{"formula": "β-Si3N4(0001) with mixed NH2 (6.0 per nm²) and NH (6.0 per nm²) termination", "case": "reaction N-AlCl2* + NH3 → N-AlCl(NH2)* + HCl (co-reactant's ligand exchange; following N-H* + AlCl3 → N-AlCl2* + HCl; the grafted Al is bonded to one N and two NH2 of the surface), 1.50 nm² surface cell", "xc": "r2SCAN+rVV10", "r(Al-N), bond formed, in the product geometry [Å]": 1.85}
{"formula": "AlN(10-10) surface terminated by one NH2 per top-layer Al and one H per top-layer N", "case": "reaction N-H* + AlBr3 → N-AlBr2* + HBr (first ligand exchange), 0.93 nm² surface cell", "xc": "r2SCAN+rVV10", "r(Al-N), bond formed, in the product geometry [Å]": 1.80}